{"formula": "monoclinic HfO2(001)/amorphous SiO2 stack", "case": "added Y atom (bonded to 7 O at 2.06 to 2.74 Å; 1.0 Å into the monoclinic HfO2 from the interface) at Y on Hf's site (charge +1; 1.0 Å into the monoclinic HfO2 from the interface) in a stack", "xc": "r2SCAN ΔSCF on HSE06 geometries", "remark": "atoms' shifts narrowly missed their lab check; one small model of the interface; not converged with the cell's size", "difference of the Y 3d binding energy from that of gaseous YF3 (the solid's counted from the valence band maximum of monoclinic HfO2, and the gas's from the vacuum level) [eV]": -10.40}